First-principles data

crystal  symmetry  theory  result
BaBi2F12  P-1  r2SCAN+rVV10  electron mass 2° off the [111] direction 0.93 m_0; electron m* at 25° relative to the a axis 1.0 m_0; electron effective mass at 16° from the b axis 1.1 m_0
EuAlB$_{3}$O$_{7}$  Cmme, No. 67  r²SCAN  Bader partial charge averaged over Eu sites 1.64 e; Bader partial charge averaged over Al sites 2.59 e; Bader partial charge averaged over B sites 2.43 e; Bader partial charge averaged over O sites -1.65 e
Hf4Zr2In3C3  C2/c  r²SCAN  Bader partial charge averaged over Hf sites 1.62 e; Bader partial charge averaged over Zr sites 1.60 e; Bader partial charge averaged over In sites -0.94 e; Bader partial charge averaged over C sites -2.29 e
RbAgSrI4  P21/m  r2SCAN+rVV10  energy above the convex hull 33 meV atom⁻¹; cohesive energy E$_{c}$ 3.07 eV per atom; crystallographic density D$_{x}$ 4.65 g cm⁻³; formation energy with SOC -1.370 eV per atom